ZnGaAlSiN4 (space group #82), temperature: 600, bands: hse06, doping: 21 / r²SCAN's bands fitted to HSE06's (with spin-orbit coupling) / signed HSE06+SOC energy gap of the underlying bands (negative = overlap): 4.48 eV
(01-12) RhIrSe3 surface (space group #148) / r²SCAN+rVV10 / valence band maximum below the vacuum level: 5.1 eV
Cu2MgHfO4 (space group #10) / r²SCAN+U / net magnetization: 0.0 μB per atom
MnGeO4 (space group #65) / DFT-HSE06 / computed electronic band gap: 2.5 eV